Computed values

When the (010) surface of Pd13Te2 (space group P-1) is calculated with r²SCAN (remark: on (010), next to Pd), the ΔE‡_diss(H2O*, r²SCAN) is 1.15 eV, the r2SCAN activation energy for H2O dissociation from the gas phase is 0.66 eV, the E_ads(dissociated H2O, adjacent fragments, r2SCAN) is -0.18 eV and the r2SCAN transition-state energy for H2O dissociation is 0.66 eV.
When a (1 1 0)-oriented surface of Ti7Sn4 (space group C2/m) is calculated with r²SCAN (remark: on (110), next to Ti), the ΔE‡_diss(H2O*, r²SCAN) is 0.29 eV, the r2SCAN transition-state energy for H2O dissociation is -0.793 eV and the E_ads(dissociated H2O, adjacent fragments, r2SCAN) is -2.66 eV.
When a (1 1 2)-oriented surface of ScCoGa5 (space group P4/mmm) is calculated with r²SCAN (remark: on (112), O next to Sc, H to Ga and Sc), the ΔE‡_diss(H2O*, r²SCAN) is 0.85 eV, the r2SCAN activation energy for H2O dissociation from the gas phase is 0.08 eV and the r2SCAN transition-state energy for H2O dissociation is 0.084 eV.
We ran r²SCAN on a (11-21)-oriented surface of ThRu3B2 (space group P6/mmm) (remark: on (11−21), next to Ru and Th) and found that its ΔE‡_diss(H2O*, r²SCAN) is 0.26 eV and its r2SCAN transition-state energy for H2O dissociation is -0.673 eV.
We ran r²SCAN on a (1 1 2)-oriented surface of NiZn3 (space group I4/mmm) (remark: on (112), O next to Zn, H to Ni) and found that its ΔE‡_diss(H2O*, r²SCAN) is 0.93 eV, its r2SCAN activation energy for H2O dissociation from the gas phase is 0.68 eV, its E_ads(dissociated H2O, adjacent fragments, r2SCAN) is -0.63 eV and its r2SCAN transition-state energy for H2O dissociation is 0.684 eV.
We ran r²SCAN on a (0 1 0)-oriented surface of NaSrFe4As4 (space group Cmmm) (remark: on (010), O next to Na and Sr, H to As, Na and Sr) and found that its ΔE‡_diss(H2O*, r²SCAN) is 0.43 eV and its r2SCAN transition-state energy for H2O dissociation is -0.42 eV.
When a (0001)-oriented surface of shandite-type Pd3Tl2S2 is calculated with r²SCAN (remark: on (0001), O next to Tl, H to S), the ΔE‡_diss(H2O*, r²SCAN) is 1.32 eV, the r2SCAN activation energy for H2O dissociation from the gas phase is 0.83 eV, the E_ads(dissociated H2O, adjacent fragments, r2SCAN) is 0.77 eV and the r2SCAN transition-state energy for H2O dissociation is 0.832 eV.
We ran r²SCAN on the (01-18) surface of Zr3NbC4 (space group R-3m) (remark: on (01−18), O next to Zr, H to C and Zr) and found that its ΔE‡_diss(H2O*, r²SCAN) is 0.30 eV and its r2SCAN transition-state energy for H2O dissociation is -0.402 eV.
We ran r²SCAN on a (1 1 2)-oriented surface of Pd5Sn2 (space group P4/mmm) (remark: on (112), nearest to Pd) and found that its ΔE‡_diss(H2O*, r²SCAN) is 1.18 eV, its r2SCAN activation energy for H2O dissociation from the gas phase is 0.78 eV, its E_ads(dissociated H2O, adjacent fragments, r2SCAN) is 0.38 eV and its r2SCAN transition-state energy for H2O dissociation is 0.777 eV.
When a (1 1 1)-oriented surface of Zr4Pd2N (space group Fd-3m) is calculated with r²SCAN (remark: on the Zr3N side of (111), O next to Zr, H to N and Zr), the ΔE‡_diss(H2O*, r²SCAN) is 0.04 eV and the r2SCAN transition-state energy for H2O dissociation is -0.971 eV.
When a (10-11)-oriented surface of Ca2Fe2Ni15 (space group R-3m) is calculated with r²SCAN (remark: on (10−11), next to Ca and Ni), the ΔE‡_diss(H2O*, r²SCAN) is 0.30 eV and the r2SCAN transition-state energy for H2O dissociation is -0.564 eV.
When a (0 1 0)-oriented surface of ScGa2 (space group Cmmm) is calculated with r²SCAN (remark: on (010), O next to Sc, H to Ga and Sc), the ΔE‡_diss(H2O*, r²SCAN) is 0.74 eV, the E_ads(dissociated H2O, adjacent fragments, r2SCAN) is -1.13 eV and the r2SCAN transition-state energy for H2O dissociation is -0.125 eV.